First-principles data

crystal, system, method, result
benitoite-type BaTiSi3O9, -, r2SCAN+D3, single-crystal elastic constant C33 226 GPa; single-crystal elastic constant C44 59.3 GPa; single-crystal elastic constant C66 64.0 GPa
columbite CaNb2O6, single point on the r2SCAN geometry, CAM-B3LYP, calculated band-gap energy 8.6 eV